{"formula": "diamond cubic silicon", "sg": "Fd-3m, no. 227", "case": "selenium–gallium complex (Se_Si–Ga_Si), charge-state-specific ground-state geometry", "xc": "HSE06 hybrid DFT", "transition level above the valence band top at a hydrostatic volume change of -1.5% (+1/0) [eV]": 0.937, "transition level above the valence band top at a hydrostatic volume change of +1.5% (+1/0) [eV]": 0.955, "transition level above the valence band top at -2% biaxial strain in the (001) plane in the most favourable orientation (+1/0) [eV]": 0.806, "transition level above the valence band top at +2% biaxial strain in the (001) plane in the most favourable orientation (+1/0) [eV]": 0.757, "transition level above the valence band top at -1% strain under uniaxial stress along [110] in the most favourable orientation (+1/0) [eV]": 0.853, "transition level above the valence band top at +1% strain under uniaxial stress along [110] in the most favourable orientation (+1/0) [eV]": 0.887}